Computed values

At the RPBE//rev-vdW-DF2 level, CH3CH2OH* decomposition to CH3CH2O* + H* over Rh(111) in the presence of coadsorbed ethylcyclopentadienyl (EtCp) at 1.9 nm⁻² (1.57 nm² of surface per periodic cell) (remark: any barrier to entering the layer is left out) shows an apparent activation energy relative to the gas-phase reactant of 1.06 eV.
According to r2SCAN+rVV10//rev-vdW-DF2, CH3CH2OH* dissociation to CH3CHOH* + H* on CH2CHCH2/Mo(110) with 2.7 CH2CHCH2 species/nm² (1.12 nm² of surface per periodic cell) (remark: the same calculation in rev-vdW-DF2 missed its lab check on clean surfaces' barriers; any barrier to entering the layer is left out) has an apparent activation energy relative to the gas-phase reactant of -0.10 eV.
According to r2SCAN+rVV10//rev-vdW-DF2, the reaction Mo((CH3)3CN)2(N(CH3)2)2* → Mo(CH3C(CH2)(CH3)N)((CH3)3CN)(N(CH3)2)2* + H* on Si-terminated tetragonal MoSi2(112) precovered with 19.4 Mo per nm² (1.65 nm² of surface per periodic cell) (remark: the same calculation in rev-vdW-DF2 missed its lab check on clean surfaces' barriers) has an apparent activation energy relative to the gas-phase reactant of -6.29 eV.
According to optB88-vdW//rev-vdW-DF2, the reaction HI* → H* + I* on Ru(0001) precovered with 1.9 (EtCp) per nm² (1.59 nm² cell) (remark: the same calculation in rev-vdW-DF2 missed its lab check on clean surfaces' barriers; any barrier to entering the layer is left out) has an apparent activation energy relative to the gas-phase reactant of -0.52 eV.